formula & space group & method & result \\
\hline
YAu2Zn2Ga2 & R-3m, rhombohedral & DFT-r2SCAN & DOS at the Fermi level (SOC included) 0.33 per eV per atom \\
NiPtS4 & C2/m, monoclinic & r2SCAN+rVV10 & DOS at the Fermi level (SOC included) 0.24 per eV per atom; binding energy per atom relative to free atoms (SOC included) 4.15 eV/atom \\
Sr2IrAu3Ge4 & P-4m2, tetragonal & DFT-r2SCAN & DOS at the Fermi level (SOC included) 0.48 per eV per atom \\
CrTa6C3S6 & C2/m, monoclinic & DFT-r2SCAN & DOS at the Fermi level (SOC included) 0.25 per eV per atom; binding energy per atom relative to free atoms (SOC included) 6.60 eV/atom \\
NaHg6Tl & P4/mmm, tetragonal & DFT-r2SCAN & DOS at the Fermi level (SOC included) 0.31 per eV per atom \\
La2ScRh4Sn3 & P-4m2, tetragonal & DFT-r2SCAN & DOS at the Fermi level (SOC included) 0.68 per eV per atom \\
Hf2Ir5Pt & Pbam & DFT-r2SCAN & DOS at the Fermi level (SOC included) 0.52 per eV per atom; binding energy per atom relative to free atoms (SOC included) 7.04 eV/atom \\
La6PTe5 & C2/m, monoclinic & r2SCAN+rVV10 & DOS at the Fermi level (SOC included) 0.54 per eV per atom \\
SrAgGaSn2 & I-4m2, tetragonal & DFT-r2SCAN & DOS at the Fermi level (SOC included) 0.24 per eV per atom \\
Ag3TiTe4 & P-43m & r2SCAN+rVV10 & DOS at the Fermi level (SOC included) 0.86 per eV per atom \\
Y2Pd5Au5 & C2/m, monoclinic & DFT-r2SCAN & DOS at the Fermi level (SOC included) 0.28 per eV per atom \\
SrCaAuGa & Amm2, orthorhombic & DFT-r2SCAN & DOS at the Fermi level (SOC included) 0.71 per eV per atom \\
Ni5RhPt6 & Immm & DFT-r2SCAN & DOS at the Fermi level (SOC included) 0.92 per eV per atom; binding energy per atom relative to free atoms (SOC included) 5.02 eV/atom \\
Mg2Ir2Sn & C2/c & DFT-r2SCAN & DOS at the Fermi level (SOC included) 0.18 per eV per atom \\
Zr2WPd & P4/mmm & DFT-r2SCAN & DOS at the Fermi level (SOC included) 0.63 per eV per atom \\
AlCrTe4 & P2/m, monoclinic & r2SCAN+rVV10 & DOS at the Fermi level (SOC included) 0.60 per eV per atom \\